When triclinic MgSe2O7 (space group P-1) is calculated with r²SCAN, the bulk modulus divided by modulus of rigidity is 1.64, the v_l is 4.00 km/s, the transverse acoustic velocity is 2.32 km/s, the average sound velocity is 2.57 km/s, the T_D is 310 K and the κ_L,min is 0.79 W/m-K.